- MgAl₂SnO₆ (R3, #146): r²SCAN pressure derivative of the band gap 25.1 meV/GPa, calculated band gap volume deformation potential -5.07 eV, calculated slope of the minimum direct gap vs. ln(V/V0) -5.26 eV, bulk modulus B 202 GPa
- CaPdIrO₆ (P3̄1c, #163): r²SCAN Néel temperature TN 50 K, mean-field critical temperature 60 K, Curie–Weiss θ -9.9 K, width of the magnon spectrum 13 meV, maximum magnon velocity 4.6 km/s
- FrAuH₃ (I4/mmm, #139): r2SCAN shifted to the HSE06 gap n⊥c (λ = 589 nm) 2.14, refractive index at 589 nm for light polarized along c 2.01
- Rb₃NaIrO₄ (C2/c, #15): r2SCAN shifted to the HSE06 gap n(0) 1.84, electronic part of the relative permittivity (εel) 3.39, RI at 589 nm 1.93, static electronic birefringence 0.223, double refraction for 589 nm light 0.289, E_onset (direct absorption, α = 1/μm) 2.54 eV